PBE run on ordered Mg0.8Cd0.2Se [R3m], (11-20) slab, 8.5 Å thin film finished: mean NN distance = 2.548 Å, slab thickness between the outermost nuclei = 7.059 Å, shortest nearest-neighbor distance = 2.517 Å
SCAN run on LaYH2O4 [Pm], H_i^× defect, supercell of 32 atoms finished: total spin moment per cell = 1 Bohr magnetons, maximum local spin moment = 0.294 Bohr magnetons
optB88-vdW run on 3R-silver chromium dioxide, (10-10) slab, 5.2 Å thin film (remark: not the ground state) finished: maximum local spin moment = 3.432 Bohr magnetons
PBE run on ordered ScZnAl0.5In0.5O4 [Cm] (remark: doubtful: it includes the strain energy of another functional's geometry) finished: enthalpy of mixing ΔH_mix from the R3m end members ScZnInO4 and ScZnAlO4 = -10.76 meV/atom